Calculated properties

* C_Si + H near the 4H-SiC/SiO2 interface (polar faces), interface 2 (SiO2 on the carbon face, (000-1), of 4H-SiC), 6.4 Å into the 4H-SiC: TASK (remark: one site in one model; the passivant doesn't stay bonded at the defect; the same calculation in HSE06 missed its lab check) +1/0 trap level above the valence band edge of 4H-SiC 1.28 eV, 0/-1 trap level above the valence band edge of 4H-SiC 2.41 eV